[r²SCAN+rVV10] ZrCu8In3 (R3m, no. 160): middle principal plasma frequency normalised by the highest = 0.99, flat-surface solar absorptance = 32 %, light transmittance τv of a layer of thickness 200 nm under daylight illumination = 0.00 %, quasi-static Q_LSPR (−ε1/ε2) at 555 nm = 0.48, reflectance at 555 nm = 65 %, reflectance difference between polarizations at 555 nm = 9 points
[r²SCAN+U, with HSE06's ε∞] MgMo2O4 (Fd-3m): highest optical phonon frequency for q → 0 including the nonanalytic term = 651 cm^-1, refractive index for light polarised along the slowest principal axis = 2.22
[r2SCAN meta-GGA] Zr6N (P-31m), (10-10) surface: E_vac − EF = 3.09 eV
[perturbation theory (r²SCAN)] chalcopyrite AgInSe2 (I-42d), temperature: 900, bands: hse06, carriers: electrons, doping: 19: ion-clamped dielectric constant passed to AMSET = 8.5